When a C atom (in a molecule with no bond to the surface; bonded to 2 H and 2 C; 0.4 Å above the adsorbate-free surface's top heavy atom; one of 3 alike) of intact adsorbed HexSH on amorphous SiO$_{2}$ with 4.1 OH groups/nm² (at a coverage of 0.69/nm²) is calculated with HSE06 ΔSCF on r2SCAN+rVV10 geometries (remark: its lab check passed, but had no case like this; one small patch, and a learned potential made the glass; the surface is metastable, as it has a lower form), the C 1s binding energy (referenced to the vacuum level of the adsorbate-free surface, calibrated to one measured line) is 289.61 eV.